DFT-HSE06 gives the BiSnIn(100) surface (space group I4mm, no. 107) (3.6 Å thick film) (remark: doubtful: it includes the strain energy of another functional's geometry) a surface energy of 0.4 J/m2.
PBEsol+U predicts that the CmCl3(0001) surface (space group P6_3/m, no. 176) (6.2 Å thick film) has a surface energy of 0.5 J/m2.